{"formula": "orthorhombic BeP4Zn", "sg": "P212121", "xc": "r2SCANh", "high-frequency dielectric constant": 8.26, "wavenumber of the lowest optical phonon at the Γ point [cm^-1]": 67, "maximum phonon frequency ω_max at Γ (with NAC) [cm^-1]": 600}